Simulation summary

r2SCAN gives Sr$_2$SiTeSe$_3$ (space group No. 11) an electron effective mass of 0.57 electron masses.
OFR2 gives gamma-lead tetragermanate (under uniaxial strain of +1.2% in the [100] direction) (remark: doubtful) an electron effective mass of 1.36 electron masses.
GLLB-SC gives orthorhombic zinc tin nitride (space group No. 33) an electron effective mass of 0.08 electron masses.
r2SCAN+D3(BJ) predicts that ZrHf$_3$S$_8$ (space group No. 166) (under uniaxial strain of +2.4% in the [1$\bar{1}$00] direction) has an electron effective mass of 0.48 electron masses.
TASK gives Al$_6$Se$_5$S (space group No. 156) (at 1 GPa) (remark: doubtful) an electron effective mass of 0.52 electron masses.
LDA gives arsenic(III) oxide (space group No. 160) (under uniaxial strain of -1% in the [1$\bar{1}$00] direction) (remark: doubtful: it relaxed to a cell whose proportions differ from the given one's by over 8%) an electron effective mass of 0.43 electron masses.
r2SCAN+D3(BJ) predicts that C16H12N8Te2 (space group P-1) (remark: doubtful) has an electron effective mass of 5.71 electron masses.
HSE06 gives LiNbO3-type MgTiO3 (space group R3c) (+2% biaxial strain in the (0001) plane) (remark: doubtful) an electron effective mass of 1.76 electron masses.
LDA gives N (space group Immm) an electron effective mass of 1.97 electron masses.
r2SCAN predicts that Mg5Zn3S8 (space group Pm) has an electron effective mass of 0.25 electron masses.
LAK predicts that Al$_2$B$_6$N$_5$P$_3$ (space group No. 156) has an electron effective mass of 0.68 electron masses.
TASK gives C$_{10}$H$_{12}$N$_2$O$_4$ (space group No. 2) (remark: doubtful) an electron effective mass of 3.42 electron masses.
PBEsol predicts that Hf$_2$InCuO$_6$ (space group No. 146) has an electron effective mass of 0.47 electron masses.
PBEsol predicts that YCs$_3$F$_6$ (space group No. 225) has an electron effective mass of 0.47 electron masses.
HSE06 predicts that KTaO3 (space group Pm-3m) (+0.5% biaxial strain in the (110) plane) has an electron effective mass of 0.40 electron masses. In experiments on unstrained KTaO3 (perovskite, Pm-3m), the electron mass is 0.8 m_e (density-of-states, Seebeck coefficient).
TASK gives Zn$_2$HgSnS$_4$ (space group No. 121) (-3% isotropic strain within the (001) plane) (remark: doubtful) an electron effective mass of 0.73 electron masses.
r2SCAN gives Cu2ZnTiSe4 (space group I-42m) an electron effective mass of 1.17 electron masses.
r2SCAN predicts that aluminum nitride (space group No. 225) (under uniaxial strain of +1.5% in the [001] direction) has an electron effective mass of 0.40 electron masses.
r2SCAN+D3(BJ) predicts that Sr3Bi2Se6 (space group R-3m) (+2.4% uniaxial strain along [1-100], other dimensions held) has an electron effective mass of 0.30 electron masses.
r2SCAN gives TaAuBr$_6$ (space group No. 148) (at 2 GPa) an electron effective mass of 0.85 electron masses.
LDA gives Sn$_2$MgI$_6$ (space group No. 12) (in the MgGe$_2$I$_6$ lattice) an electron effective mass of 0.45 electron masses.
SCAN gives rocksalt strontium sulphide an electron effective mass of 0.42 electron masses.
TM predicts that CoSb2-type iridium pernitride ((100) in-plane biaxial strain of -2.25%, no out-of-plane cell relaxation) has an electron effective mass of 1.61 electron masses.
LDA gives pyrite-type GeN$_2$ (under uniaxial strain of -2% in the [111] direction) (remark: doubtful) an electron effective mass of 0.49 electron masses.